DFT results

Within ωB97X-D3(BJ), gaseous ScH(NEtMe)2 (name: bis(ethylmethylamido)hydridoscandium) is found to have a central atom–ligand distance d(Sc–H) of 1.868 Å, a central atom–ligand distance d(Sc–N) of 1.981 Å, a bond angle ∠(H–Sc–N) of 117 ° and a N–Sc–N valence angle of 125 °.